Calculated properties

* Ge3ZrSn2O9 in Cmmm: GGA-PBEsol me* 0.60 m_e
* HfZr2O6 in P-3m1: RPBE me* 0.92 m_e
* BMgNaO₃ in C2/c, -0.5% uniaxial strain along [100]: GGA-PBEsol me* 0.46 m_e
* CNa₂SeZn₂ in P4mm, -1.2% uniaxial strain along [001]: RPBE+D3 me* 0.13 m_e
* GeZnSSe in P-6m2, at 1.5 GPa: rev-vdW-DF2 (remark: doubtful) me* 0.15 m_e
* Cd₄SeTe₅Zn₂ in Pmm2, +1.6% biaxial strain in the (010) plane: GGA-PBEsol me* 0.06 m_e
* 1T-hafnium disulphide in P3̄m1, +1% uniaxial strain along [1-100]: DFT-LDA (remark: doubtful) me* 0.53 m_e
* AlNbO₄ (aluminium niobate) in I4₁/a: GGA-PBE (remark: doubtful) me* 1.82 m_e
* LaLuSi2O7 in C2: r²SCAN me* 0.56 m_e
* H₄Na₂Pt in I4/mmm, +1.5% biaxial strain in the (100) plane: GGA-PBEsol me* 0.52 m_e
* GeO₃Si in Amm2: GGA-PBE me* 0.57 m_e
* Al₆As₂InSb₅ in Imm2: optB88-vdW me* 0.11 m_e